compound & space group & theory & result \\
\hline
Zn2HfF8 & C2/m & r²SCAN & electron mass (along [10−1]) 0.58 m_e; electron mass (along b) 0.60 m_e; electron mass (at 24° from the normal to the ab plane) 0.61 m_e \\
Na$_{2}$PdN$_{4}$O$_{12}$ & P2$_{1}$/c, No. 14 & r²SCAN & electron mass (at 2° from a) 41 m_e \\
γ-lead orthovanadate & - & r²SCAN & electron mass (in the ab plane) 5.5 m_e; electron mass (along c) 4.6 m_e \\
C20H16N4O4 & P-1 & r2SCAN+rVV10 & electron mass (at 3° from a) 3.3 m_e; electron mass (at 11° from [1−1−1]) 9.3 m_e; electron mass (at 6° from [01−1]) 33 m_e \\
PbGdAgS3 & C2/m & r²SCAN & electron mass (at 4° from a) 0.26 m_e; electron mass (along b) 0.34 m_e; electron mass (at 4° from the normal to the ab plane) 0.56 m_e \\
yttrium borate & Pnma, No. 62 & r²SCAN & electron mass (along a) 0.58 m_e; electron mass (along c) 0.78 m_e; electron mass (along b) 0.89 m_e \\
ZrGa$_{2}$Br$_{6}$ & P2$_{1}$/c, No. 14 & r2SCAN+rVV10 & electron mass (along c) 1.6 m_e; electron mass (along b) 1.6 m_e; electron mass (normal to the bc plane) 7.7 m_e \\
γ-glycine (C2H5O2N) & P31 & r2SCAN+rVV10 & electron mass (in the ab plane) 2.2 m_e; electron mass (along c) 4.0 m_e \\
CsLuCr2O8 & P-3m1 & r²SCAN & electron mass (in the ab plane) 1.6 m_e; electron mass (along c) 4.0 m_e \\
Na2CeMgSe4 & P2/m & r2SCAN+rVV10 & electron mass (along b) 12 m_e \\
Ca2ScAlS5 & Cmc21 & r²SCAN & electron mass (along a) 0.36 m_e; electron mass (along c) 0.74 m_e; electron mass (along b) 2.3 m_e \\
CuAsS2 & Pnma & r2SCAN+rVV10 & electron mass (along b) 0.16 m_e; electron mass (along a) 2.7 m_e; electron mass (along c) 5.1 m_e \\